{"compound": "rocksalt AgCl", "space_group": "Fm-3m", "system": "started as P21/m", "method": "PET-MAD-S 1.6 (machine-learned potential)", "ΔE relative to the B1 phase [meV per atom]": -0.88}
{"compound": "barium gallium tantalum oxide (Ba4GaTaO8)", "space_group": "C2/m", "system": "+3.6% uniaxial strain along [100]", "method": "PBE", "lattice parameter a [angstrom]": 14.56, "b-axis lattice constant [angstrom]": 4.062, "c-axis lattice parameter [angstrom]": 8.234, "crystal density [g/cc]": 6.642, "⟨d_NN⟩ [angstrom]": 2.245, "minimum distance from Ba to its nearest neighbors [angstrom]": 2.763}